Computed values

[scalar-relativistic r2SCAN] isolated system of one neutral carbon atom and one neutral silver atom, lowest electronic state found: excitation energy from the lowest to the next electron configuration found at 1.6 Å = 0.25 eV, excitation energy from the lowest to the next electron configuration found at 1.8 Å = 0.26 eV
[DFT (r2SCAN)] amorphous InGaO_x (In/Ga = 1/1), O atom (bonded to 1 In and 2 Ga; 2.68 Å from the defect) at interstitial H (charge -1; as a hydroxyl; nearest metals Ga at 2.4 Å, In at 2.6 Å, Ga at 2.9 Å, Ga at 3.0 Å and Ga at 3.1 Å) (remark: such values missed their lab check; a learned potential made the glass; metals trap two of the electrons, and in HSE06 such forms are almost never as stable as charge +1; includes a lasting rearrangement of the glass): NQCC C_Q for ¹⁷O = 5.56 MHz, EFG tensor asymmetry = 0.36